formula & space group & system & method & result & observed \\
\hline
cubic Pd1 Rh2 Se4 & Fd3̄m & - & DFT (r2SCAN) & enthalpy of formation -0.47 eV/atom & - \\
orthorhombic Cu3 La1 Y1 & Cmcm & - & DFT (r2SCAN) & enthalpy of formation -0.20 eV/atom & - \\
triclinic Al2 O12 Si4 & P1̄ & (001) face & r2SCAN+rVV10 & surface energy 0.13 J/m^2 & - \\
monoclinic Al7 Co2 Fe2 & C2/m & (111̄) face & DFT (r2SCAN) & r2SCAN-calculated chlorine adsorption energy ΔE_Cl -1.444 eV & - \\
tetragonal magnesium germanium arsenide (MgGeAs₂) & I4̄2d & - & HSE06 with spin-orbit coupling where it matters, averaged at 300 K, over all directions & avg. m_h* at the HSE06 level 0.34 m_0 & - \\
CuCd2AlS4 & I-42m & - & hybrid DFT (HSE06) & total magnetic moment per atom 0.00 Bohr magnetons per atom & - \\
orthorhombic As16 In15 Mo1 & Fmm2 & - & HSEsol & mean atomic volume 27.5 Å^3/atom & - \\
monoclinic Cu3 Rb1 S2 & C2/m & - & HSEsol & calculated minimum direct band gap 1.53 eV; D_calc 5.16 g/cm^3; energy relative to competing phases 11 meV per atom & - \\
chalcopyrite-ordered GaSb₀.₅As₀.₅ & - & - & QSGW & calculated VBM–CBM gap 1.30 eV & GaSb0.5As0.5 (alloy, F-43m): band gap = 0.81 eV \\
tetradymite-type Sb₂Te₂Se & - & - & r2SCAN with spin-orbit coupling & E_inv (r2SCAN, negative for inverted bands) -0.14 eV & - \\
triclinic Al3 N5 Sr3 & P1̄ & (100) face & DFT (r2SCAN) & surface energy 1.03 J/m^2 & - \\
orthorhombic ordered Mg₀.₇₅Zn₀.₂₅Te & Pmn2₁ & - & DFT (r2SCAN) & total magnetic moment per atom 0.00 Bohr magnetons per atom & - \\
SrMo5O8 & P21/c & neutral Mo vacancy, Mo-rich & DFT (r2SCAN) & formation enthalpy 2.73 eV & - \\
cubic Bi1 Ca6 O8 & Fm3̄m & - & DFT (r2SCAN) & enthalpy of formation -2.77 eV/atom & - \\
FeAlGe & I4mm & - & DFT (r2SCAN) & bulk modulus 134 GPa & - \\
hexagonal cobalt(II) telluride (CoTe) & P6₃/mmc & - & r2SCAN+rVV10 & mean atomic volume 18.3 Å^3/atom & - \\